According to r2SCAN+rVV10, the reaction Zn-O + H2 → Zn-H + H-O of one molecule with one Zn-O bond in InGaZnO4 in the amorphous state (site: 2.05 Å Zn–O bond (typical), attacked Zn CN 5 (O), leaving O with 2 In and 2 Zn neighbours at 94°, 101° and 118° to the bond, transition state) (remark: a learned potential made the glass; reducing the cations instead may be far more favourable) has a r(Zn_attacked–O_leaving) of 2.83 Å, a distance between the attacked Zn and the attacking H of the molecule of 1.74 Å, a H–H separation between the attacking and transferring atoms of the molecule of 0.83 Å and a distance between the leaving O and the transferred H of 1.48 Å.